Calculated properties

FeNi4 (I4/m), (231) surface
functional: r²SCAN
work function: 4.52 eV
experiment: FeNi4 (Fm-3m): work function 5 eV

Zr₂NiGa₃ intermetallic (Cm)
functional: r²SCAN
magnetic moment: 0.00 μB per atom

Gd₂AuBi₄ intermetallic (P4̄m2)
functional: r2SCAN+rVV10
volume: 28.7 Å³ per atom

In₂AlN₃ (indium aluminum nitride) (Cmc2₁), (3 1 0) slab
functional: r²SCAN
surface energy: 1.72 J/m²

La₃WO₇ (lanthanum tungsten oxide) (Cmcm)
functional: HSE06
magnetic moment: 0.09 μB per atom

zinc silicate phase III
functional: HSE06
remark: without LO-TO splitting
highest zone-center phonon: 1035 cm⁻¹

PbMn₂O₆ (lead manganese oxide) (P3̄1m), temperature: 300
functional: r2SCAN+U
share of the heat-carrying phonons' scattering that is by four-phonon collisions at 300 K by the Boltzmann equation in r2SCAN+U: 3.3 %
free path beyond which half of the heat is carried at 300 K by the Boltzmann equation in r2SCAN+U: 108.1 nm

B2 CoGa (Pm-3m)
functional: PBEsol
magnetic moment: 0.00 μB per atom

Ba₄In₂O (barium indium oxide) (I4₁/amd)
functional: r²SCAN
magnetic moment: 0.00 μB per atom

orthorhombic ZnGeN2 (Pna21)
functional: strained cells' stresses (r2SCAN)
longitudinal modulus, as AMSET was given it: 324 GPa

TmOI (P4/nmm)
functional: r2SCAN+D4
shear modulus: 24 GPa
Young's modulus: 59 GPa

In2GaS4 (Fd-3m)
functional: r²SCAN
magnetic moment: 0.00 μB per atom